{"formula": "Ni4Co", "sg": "No. 87", "case": "(100) face, 8.2 Å thick film", "xc": "HISS", "remark": "doubtful: the cells may be in different spin or electronic states, so their differences needn't come from the stated change", "total magnetic moment per atom [μB per atom]": 1.11}